{"formula": "cleavage of the Ge–Ge bond in the Ge cluster model Ge(GeH3)(OH)F-GeH3 by aqueous OH⁻", "case": "3 additional explicit H₂O, etchant at 1 mol L⁻¹, associative reaction path", "xc": "r2SCAN-D4/SMD//B3LYP-D4", "remark": "this method missed its lab check; ωB97M-V's barriers for Ge and SiGe are far above those from measured etch rates", "Gibbs energy of activation at 25 °C taken as the largest increase from the reactants or any preceding minimum [kJ/mol]": 62.9, "log10 k (Eyring, per bond, k in s⁻¹, 25 °C, 1 M etchant)": 1.8}
{"formula": "HfSiO4", "sg": "I41/amd, No. 141", "case": "Sc(Hf) center, charge +1, spin 1, about C1 symmetry, nucleus: O with 1 Si at 1.67 Å, 1 Hf at 2.15 Å and 1 Sc at 2.77 Å, 2.87 Å from the atom with the most spin", "xc": "HSE06 hybrid DFT", "remark": "a lower, rearranged state exists", "local p-channel spin population (PAW-sphere projection) [electrons]": 0.543}
{"formula": "P-4m2 phase of Si3Ge with lead substituted for 6.25% of its germanium atoms (7.5×10²⁰ dopants per cm³)", "case": "ordered alloy, periodically repeated neutral dopants, lattice constants fixed at the undoped r2SCAN values", "xc": "r2SCAN meta-GGA", "remark": "not checked against measurements", "mean lattice strain Δa/a on cell relaxation [%]": 0.323, "strain along the c axis if the cell were allowed to relax [%]": 0.334, "eigenstrain perpendicular to the c axis [%]": 0.317, "fractional lattice constant change divided by dopant number density [Å3]": 4.28, "computed strain-only band gap change ΔE_g on doping [eV]": 0.021}
{"formula": "amorphous In-Zn oxide (In:Zn = 1:5)", "case": "H atom (neighbours Zn at 1.63 Å (which has 3 O), Zn at 1.68 Å (4 O); nearest O at 2.49 and 2.75 Å) at an O vacancy holding two H (charge 0; as two H on metals; the missing O was bonded to 4 Zn; nearest metals Zn at 1.9 Å, Zn at 1.9 Å, Zn at 2.3 Å, Zn at 2.4 Å and Zn at 3.1 Å)", "xc": "LAK on r2SCAN geometries", "remark": "such values missed their lab check, which had only other elements; a learned potential made the glass", "NQCC C_Q for ²H [MHz]": 0.092, "electric-field-gradient (EFG) asymmetry η": 0.08}
{"formula": "solid Ti(C18H15As)2Cl4 (C18H15As has SMILES c1ccc([As](c2ccccc2)c2ccccc2)cc1)", "case": "molecular crystal, space group P-1, 1 formula unit per primitive cell, an ordered model of a disordered crystal", "xc": "rev-vdW-DF2", "remark": "this method missed its lab check on differences between like compounds", "Δ_subE_ZPE [kJ/mol]": -4.4}
{"formula": "oxygen vacancy near the GeO2/Ge(001) interface", "case": "1.9 Å into the amorphous GeO2 from interface 1, total charge 0, reaction: Ge-Ge + HF → Ge-F + H-Ge", "xc": "HSE06 hybrid DFT", "remark": "one path at one site in one model; not checked against measurements", "activation barrier in the forward direction [eV]": 1.88}
{"formula": "zinc-blende ZnS", "case": "P(Zn) center", "xc": "DD-RSH-CAM", "zero-phonon line energy E_ZPL for capture of a hole by the defect with charge 0 [eV]": 2.37, "lattice reorganization energy λ (h⁺ capture, initial q = 0) [eV]": 1.08, "average phonon energy ⟨ħω⟩ for hole trapping at a defect of charge 0 [meV]": 18, "lower-bound estimate of the Huang–Rhys parameter S for hole trapping in charge state 0": 59.2, "ΔE_b (classical, nonradiative hole capture, q = 0) [eV]": 0.39, "luminescence band maximum for radiative capture of a hole by the defect with charge 0 [eV]": 1.29}
{"formula": "Ga vacancy near the interface between HfO2 and GaN(0001)", "case": "in GaN, 6.1 Å from interface 1 (GaN (0001), Ga face, against HfO2), 4 N neighbours", "xc": "HSE06 hybrid DFT", "remark": "one site in one model; a metastable level; the defect moves or rebonds away from this site; a broken-symmetry spin state; this method missed its lab check", "energy of the +2/+1 transition level relative to the valence-band edge of GaN [eV]": 1.34, "energy from the +2/+1 defect transition level up to the GaN CBM [eV]": 1.87, "thermodynamic charge-state transition energy (+2/+1) measured from the valence band top of amorphous HfO2 [eV]": 2.46, "thermodynamic transition level (+2/+1), energy below the conduction band minimum of amorphous HfO2 [eV]": 3.09}
{"formula": "isolated slab with 6 metal-atom layers built from bulk non-polar Pbcn ZrO2 in the (010) orientation", "case": "H2O adsorbed on both surfaces at 2 per 26 Å² each, indexed to lattice parameters 5.0, 5.6 and 5.2 Å", "xc": "HSE06 on r2SCAN+rVV10 geometries", "remark": "the same calculation in r2SCAN+rVV10 missed its lab check; the Pbcn crystal isn't quite a minimum; it may have no barrier to the lower form; only metastable", "surface energy σ (mean of both faces, relative to the crystal and free H2O at 0 K) [J m-2]": 0.0}
{"formula": "HfSi2", "sg": "Cmcm, No. 63", "case": "isolated [001] wire in vacuum, 0.58 nm in diameter,, 6 atoms per unit cell, composition Hf2Si4, T = 300 K, transport along the wire axis", "xc": "RPBE on rescaled r2SCAN geometries", "remark": "not checked against measurements; a lower magnetic state may have been missed", "ballistic conductance G_b [G₀]": 5.00, "G_ballistic/A [×10¹⁵ S/m²]": 1.42, "conductance per unit cross section relative to bulk in the ballistic limit": 3.31, "conductivity relative to bulk at the same constant relaxation time": 2.57}
{"formula": "a-In–Ga–Zn–O with cation ratio In:Ga:Zn = 1:3:6", "case": "O atom (bonded to 1 In, 1 Ga and 1 Zn at 1.84 to 2.12 Å) (the lower in coupling of 2 such), pristine structure from quench run 5", "xc": "LAK on r2SCAN geometries", "remark": "such values missed their lab check; a learned potential made the glass", "¹⁷O C_Q [MHz]": 4.64}
{"formula": "C", "sg": "Fd-3m, No. 227", "case": "C(i)–Be(C) complex, charge -1, spin 1/2, about C1 symmetry, nucleus: C with 4 C at 1.48 to 1.56 Å, 2.05 Å from the atom with the most spin", "xc": "HSE06 hybrid DFT", "remark": "this charge is never the stable one", "¹³C hyperfine tensor eigenvalue with the smallest absolute value [MHz]": 46.7, "intermediate-magnitude principal value of the ¹³C hyperfine tensor [MHz]": 47.5, "largest-magnitude principal component of the carbon-13 HFC tensor [MHz]": 58.0, "core polarisation term of the ¹³C isotropic HFCC [MHz]": -1.72}
{"formula": "gas-to-solid reaction forming one MoSi2(s) from MoI4(g) and 6 Si2Cl6(g), with 6 SiCl4(g) and 4 SiCl3I(g) as by-products", "xc": "optB88-vdW//rev-vdW-DF2", "remark": "this method missed its lab check, putting depositions too far uphill", "ΔE_el for the reaction [eV]": -2.54, "Δ_rG at 200 °C, p_i = 1 bar for every gas [eV]": -4.19, "Δ_rG at 300 °C, p_i = 1 bar for every gas [eV]": -4.49, "Δ_rG at 400 °C, p_i = 1 bar for every gas [eV]": -4.77}
{"formula": "a single Mg adatom on Pd(111)", "xc": "transition-state theory on PBEsol", "remark": "the same calculation in r2SCAN+rVV10 missed its lab check on barriers", "single-path hopping rate in the most favorable direction at 25 °C [s⁻¹]": 1e+11}
{"formula": "boundary diffusion of Pt in hcp Ru along the (10-11)[1-210] symmetric tilt boundary", "xc": "DFT (PBEsol)", "remark": "the same calculation in r2SCAN missed its lab check", "E_seg relative to the most stable bulk Ru site (negative = bound) [eV]": -0.06}
{"formula": "bare cubic TaN(100), distorted", "case": "C atom (bonded to O and 2 C, and to Ta of the surface) of intact adsorbed acetone, coverage 0.65 per nm²", "xc": "r2SCAN on r2SCAN+rVV10 geometries", "remark": "the thin slab distorts; the surface is metastable, as it has a lower form", "ground-state QTAIM charge of C [e]": 0.12, "Bader charge on core-ionised C, counting the hole's positive charge [e]": -0.63, "core-hole-induced increase in the adsorbate's Bader electron count (overestimates CT)": 0.58}
{"formula": "wurtzite GaN", "sg": "P63mc, No. 186", "case": "Cd(Ga)–Ca(Ga) complex, total magnetic moment 1 μB for q = -1 and 0 μB for q = -2, metastable configuration at q = -2", "xc": "r2SCAN meta-GGA", "remark": "the pair isn't bound at some charges; such values missed their lab check", "free-to-bound emission linewidth at 0 K (electron capture in charge state -1) [eV]": 0.35, "spectral width of the emission at T = 0 K (h⁺ capture, initial q = -2) [eV]": 0.30}
{"formula": "amorphous Al2O3/bixbyite In2O3(001) interface with one nearby Al atom replaced by In", "case": "1.4 Å into the amorphous Al2O3 from interface 1, at a site bonded to 4 O, Fermi level at the VBM of bixbyite In2O3, against tetragonal In and fcc Al", "xc": "HSE06 hybrid DFT", "remark": "one site in one model; not converged with the cell's size; a hybrid's energy for a metal is a doubtful reference; not checked against measurements", "E_form(q = 0) [eV]": 4.08}
{"formula": "Ru2Al3", "sg": "I4/mmm, No. 139", "case": "Mg solute, chemical potentials bounded by the elemental phases or spontaneous vacancy formation, competing compounds not considered", "xc": "RPBE on r2SCAN geometries", "remark": "the same calculation in r2SCAN missed its lab check; this route is in doubt", "Ru-rich equilibrium activation enthalpy of diffusion via V_Ru, with its most stable site as the zero of energy [eV]": 6.65, "activation energy for Al-vacancy-mediated diffusion at equilibrium under Ru-rich conditions, referenced to the most stable site [eV]": 2.63, "activation energy for Ru-vacancy-mediated diffusion at equilibrium under Al-rich conditions, referenced to the most stable site [eV]": 3.25, "Al-rich equilibrium activation enthalpy of diffusion via V_Al, with its most stable site as the zero of energy [eV]": 4.84}
{"formula": "bare Ge(100), with buckled dimers (p(2×2))", "case": "reaction BCl3 → BCl2* + Cl* (dissociative adsorption), 1.28 nm² cell", "xc": "rev-vdW-DF2//r2SCAN+rVV10", "remark": "r2SCAN+rVV10 missed its lab check on barriers; a barrierless path may exist", "activation barrier relative to the adsorbed state [eV]": 0.00, "ΔE_TS with reactants at infinite separation as reference [eV]": -0.80, "E_a,rev [eV]": 0.22}
{"formula": "Ni in fcc Rh (at the Σ5 (001) twist GB)", "case": "areal solute density 1.38 atoms/nm²", "xc": "r2SCAN meta-GGA", "remark": "this method missed its lab check", "segregation energy at the most stable site, relative to the most stable site in bulk Rh (negative = bound) [eV]": -0.15}
{"formula": "amorphous Ga-Zn oxide (Ga:Zn = 2:1)", "case": "Zn atom (bonded to 4 O; to 5 O without the defect; 2.37 Å from the defect) at an O vacancy holding one H (charge +1; as H on metal; the missing O was bonded to 2 Ga and 1 Zn; nearest metals Ga at 1.6 Å, Zn at 2.4 Å, Ga at 2.4 Å, Ga at 3.1 Å and Ga at 3.1 Å)", "xc": "r2SCAN meta-GGA", "remark": "such values missed their lab check; a learned potential made the glass", "⁶⁷Zn quadrupole coupling constant (C_Q) [MHz]": 19.4, "electric-field-gradient (EFG) asymmetry η": 0.59}
{"formula": "layered hexagonal (held flat) GaN with Sr on 8.33% of the cation sites and Si on 8.33% of the cation sites", "case": "stress-free, one quasi-random Ga40Sr4Si4N48 cell", "xc": "r2SCAN+rVV10", "mean Bader net atomic charge on gallium [e]": 1.67, "mean Bader net atomic charge on strontium [e]": 1.41, "mean Bader net atomic charge on silicon [e]": 3.11, "mean Bader net atomic charge on nitrogen [e]": -1.77}
{"formula": "amorphous-phase Ti36Si24O40", "case": "melt-quench model, fixed atomic positions", "xc": "LDA + Kubo-Greenwood on PBEsol geometries", "remark": "the same calculation in r2SCAN missed its lab check on glasses; the true value may be far higher, owing to localization; glasses richer in Si come out far too low; its elements have begun to separate, so it may depend on the cell's size; a learned potential made the glass", "ρ_res [μΩ cm]": 351}